Q: What does PBEsol ΔSCF on r2SCAN+rVV10 geometries give for a surface Hf atom (bonded to 6 O, and to N of the adsorbate; 1.1 Å below the adsorbate-free surface's top heavy atom) beside reacted SiMe3(NHSiMe3) (split into C3H10NSi (on Hf) and C3H9Si (on O)) on HfO<sub>2</sub>(001) (monoclinic, clean surface) (coverage 0.95 × 10¹⁴ cm⁻²) (remark: its lab check passed, but had no case like this; the surface is metastable, as it has a lower form; other products may be lower; less sure for a transition metal in a compound)?
A: The core-level Hf 4f7/2 binding-energy shift (relative to the substrate's own line) is -0.19 eV.